HSE06 hybrid DFT gives Ag2ZnSiSe4 (Pmn21) a calculated band gap of 1.61 eV.